Simulation summary

Compound; Symmetry; System; Method; Remark; Result
L12 AlPt3; -; point defect In(Pt), sublattice concentration 1/24; r2SCAN-L; -; density of states within about 0.4 eV of the Fermi energy 0.513 states/eV per atom
AgSrO2; P4/mmm, no. 123; neutral point defect V(O), periodic cell with 32 atoms; HSEsol; -; density of states within about 0.4 eV of the Fermi energy 0.125 states/eV per atom
ZnNiPtHf; I-4m2, no. 119; point defect Sc(Hf), sublattice concentration 1/8; DFT-r2SCAN; -; density of states within about 0.4 eV of the Fermi energy 0.389 states/eV per atom
Ni6PdCo3; P21/m, no. 11; -; HISS; -; "density of states within about 0.4 eV of the Fermi energy 0.284 states/eV per atom; spin polarisation near the Fermi level -33.31 %; largest local spin magnetic moment μ_spin 2.297 μB"
ScSe5; Cmcm; Bi substituting for Se (3-fold site), 1 in 30; DFT-r2SCAN; doubtful; density of states within about 0.4 eV of the Fermi energy 0.184 states/eV per atom
YNiSi; I41md; neutral Y vacancy, 30-atom cell; DFT-PBEsol; -; density of states within about 0.4 eV of the Fermi energy 0.735 states/eV per atom
SrIrIn2; Cmcm; -; DFT-PBEsol; -; density of states within about 0.4 eV of the Fermi energy 0.486 states/eV per atom
SrMg4Ga2; Cmmm; neutral Sr vacancy, 42-atom cell; HISS; -; density of states within about 0.4 eV of the Fermi energy 0.368 states/eV per atom
Pt4La2GeSi3; P-4m2, no. 115; neutral point defect N(i), periodic cell with 30 atoms; DFT-PBEsol; -; density of states within about 0.4 eV of the Fermi energy 0.419 states/eV per atom
Ag12In6Sn; R-3; neutral Sn-on-Ag antisite (10-fold site), 38-atom cell; DFT-HSE06; -; density of states within about 0.4 eV of the Fermi energy 0.251 states/eV per atom
Al4Cu3Ti7; P4mm, no. 99; point defect Nb(Ti) (site 3 of 7), dopant: Nb, 7.14%; MS1; -; density of states within about 0.4 eV of the Fermi energy 0.862 states/eV per atom
AlInS2; C2/m, no. 12; point defect I(S) (2-fold site), sublattice concentration 1/16; DFT-r2SCAN; -; density of states within about 0.4 eV of the Fermi energy 0.053 states/eV per atom
AgCu4; I4/mmm; -; DFT (LDA); -; density of states within about 0.4 eV of the Fermi energy 0.280 states/eV per atom
Ni2ZnSe4; I41/amd, no. 141; neutral point defect Zn(Ni), periodic cell with 28 atoms; DFT-HSE06; -; density of states within about 0.4 eV of the Fermi energy 0.449 states/eV per atom
CaHfCu4Al2; P-6m2; W substituting for Hf, 1 in 4; AM05; -; density of states within about 0.4 eV of the Fermi energy 0.416 states/eV per atom
V3Co; Pm-3n; Bi substituting for V, 1 in 24; DFT (LDA); doubtful: the average over energy may be far from the value at the Fermi level itself, and can even change the other way; density of states within about 0.4 eV of the Fermi energy 1.105 states/eV per atom
Sc3NiGa3Ge2; P31m; Pb substituting for Ge, 1 in 6; DFT-PBEsol; -; density of states within about 0.4 eV of the Fermi energy 0.490 states/eV per atom
Al3RhMg2; P63/mmc, no. 194; -; LAK; -; density of states within about 0.4 eV of the Fermi energy 0.375 states/eV per atom
TiW5AlCu; Pmm2; -; DFT-r2SCAN; -; "density of states within about 0.4 eV of the Fermi energy 0.840 states/eV per atom; TiW5Al2–TiW5Cu2 mixing energy (P-4m2 endmembers as reference) 18.73 meV per atom"
Ni7Nb2; C2/m, no. 12; -; DFT-PBEsol; -; "density of states within about 0.4 eV of the Fermi energy 0.891 states/eV per atom; isotropic shear modulus μ (Hill approximation) 99.17 GPa; Hill Young's modulus EH 261.5 GPa; polycrystalline Poisson's ratio ν (Hill average) 0.319"
Ga3Sc4Ge; Pmm2, no. 25; point defect Si(Ga) (site 1 of 3), sublattice concentration 1/12; DFT-HSE06; -; density of states within about 0.4 eV of the Fermi energy 0.536 states/eV per atom
AlW2Ti2C3; P63mc, no. 186; point defect Ta(Ti) (6-fold site), dopant: Ta, 25%; DFT-PBEsol; -; density of states within about 0.4 eV of the Fermi energy 0.336 states/eV per atom
Zr6RuTe2; P31m; S substituting for Te, 1 in 6; rev-vdW-DF2; -; density of states within about 0.4 eV of the Fermi energy 0.813 states/eV per atom
Ir8W; I4/mmm, no. 139; point defect Cu(Ir) (next to 11 Ir and 1 W), sublattice concentration 1/24; DFT-HSE06; -; density of states within about 0.4 eV of the Fermi energy 0.575 states/eV per atom